Computed values

According to PBEsol, Ag$_2$CdSiSe$_4$ in C2, no. 5 has a volume per atom of 25.0 Å³/atom. At the SevenNet-l3i5 (machine-learned potential) level, scandium aluminum gallium oxide (Sc$_2$AlGaO$_6$) in R3, no. 146 shows a volume per atom of 10.5 Å³/atom. According to MACE-MPA-0 (machine-learned potential), the Ta-Nb-Ru-Co compound TaNbRu$_5$Co in Immm, no. 71 has a volume per atom of 14.5 Å³/atom. At the rigid-ion Morse (force field) level, GeSi3O8 in Immm (+0.75% biaxial strain in the (001) plane) shows a volume per atom of 8.7 Å³/atom.